Computed values

Q: What does B3LYP give for titanium orthosilicate (space group P-6m2, No. 187) (+1% [11-20] uniaxial strain)?
A: The calculated smallest direct gap is 5.702 eV.